Computed values

4H-carborundum [P6$_3$mc], C$_{\mathrm{i}}$–N$_{\mathrm{i}}$ center, lowest-energy configuration for each charge state / HSE06 hybrid DFT (remark: not checked against measurements) / lowest principal value of the force dipole tensor at defect charge q = -1, Fermi level at the top of the valence band (positive when it dilates the crystal): 12.2 eV / P$_2$ (principal elastic dipole components ordered P$_1$ ≤ P$_2$ ≤ P$_3$, positive = expansive), q = -1, E$_F$ = E$_{VBM}$: 19.2 eV / elastic dipole tensor, max. principal value (q = -1, E$_F$ at VBM, > 0 for expansion): 53.1 eV
gas-phase oxidative addition Mo(EtCp)2 + CH4 → MoH(EtCp)2(CH3) / PW6B95-D3(BJ)//ωB97X-D3(BJ) (remark: the same calculation in ωB97M-V missed its lab check on transition metals' reaction enthalpies) / Δ$_r$H(298 K): -17.9 kJ mol⁻¹
alpha-Al2O3 [R-3c], Na on Al's site, net spin 3 μB at charge +1 and 2 μB at charge 0 / r2SCAN + one-dimensional multiphonon theory with HSE06 coupling (remark: the spin is unsure; such values missed their lab check badly, and real capture can be far faster) / direct multiphonon-emission cross section for valence-band hole capture at 300 K, q = 0: 4.6e-16 cm²
pristine (2×2) adatom–rest-atom Si(111) slab after HF adsorption at 7.8 per nm², removal of one surface atom as SiF3(g), simulation cell with a 1.53 nm² cross-section parallel to the surface / HSE06//r2SCAN+rVV10 (remark: not checked against measurements; a rebuilt layer, which a real surface needn't reach; an upper bound) / E$_{removal}$ (easiest site found, any ligands from the surface): 2.71 eV
cleavage of the Ge–O bond by aqueous F⁻ in the GeH$_2$(SiH$_3$)-OH cluster model of SiGe, plus 3 explicit H2O, etchant conc. 1 M, proceeding associatively / ωB97M-V/SMD//B3LYP-D4 (remark: this method missed its lab check; rough, as its top isn't a saddle) / gas-phase electronic energy component of the Gibbs free energy of activation at 25 °C: -8.2 kJ mol⁻¹ / solvation contribution to the Gibbs free energy of activation (implicit solvent, 25 °C): 39.3 kJ mol⁻¹ / ΔZPE term of the free-energy barrier ΔG‡ at 25 °C: 2.8 kJ mol⁻¹ / thermal contribution to the activation enthalpy (excluding zero-point energy) at 25 °C: -0.9 kJ mol⁻¹
Al(CH$_3$)$_3$* → Al(CH$_3$)$_2$* + CH$_3$* on Al-terminated θ-CuAl$_2$(001) with 6.8 preadsorbed I atoms per nm², 1.46 nm² of surface per periodic cell / harmonic transition-state theory on RPBE//rev-vdW-DF2 (remark: the surface itself rearranges; the layer rearranges into a higher form than its reference, and a lower one may exist; only an estimate, as no saddle converged) / log10 of the reverse rate constant in s⁻¹ at 300 °C, per site at unit coverages: 6.0
splitting of surface-bound ZnI into adsorbed zinc and iodine atoms on Cu(111) / r2SCAN+rVV10//rev-vdW-DF2 (remark: the same calculation in rev-vdW-DF2 missed its lab check; an adsorbate has partly split; no saddle was found on the path) / barrier along the proposed path, relative to the adsorbed reactant: 0.00 eV
freestanding anatase (I41/amd) TiO$_2$ (110) slab with 12 cation layers, H$_2$O coverage of 3 per 25 Å² on each side / one-shot HSE06 on r2SCAN+rVV10 orbitals and geometries (remark: not checked against measurements; some molecules are loosely bound and turn easily; sensitive to the arrangement of H) / IP − IP_bare (each from the bulk valence band edge and averaged over both faces): -1.14 eV